Crystal & System & Theory & Remark & Integrated IR absorption intensity per cell, polarised along the surface normal [km/mol] \\
\hline
(101)-oriented alpha-cristobalite SiO2 with 4.9 Q3 Si-OH surface sites per nm² & band of the Ta-O stretch of OH bonded to Ta (mixed with the bend of OH bonded to Ta; the higher in wavenumber of 2 such; one mode per cell) at the reacting site before the step Ta-O-H* + HfCl4 → Ta-O-HfCl3* + HCl (earlier: TaCl5 binds at O-H and loses Cl as HCl, then H2O replaces the grafted group's Cl with OH, releasing HCl (four times)), in-plane cell area of 1.6 nm² & rev-vdW-DF2 & not checked against measurements & 51 \\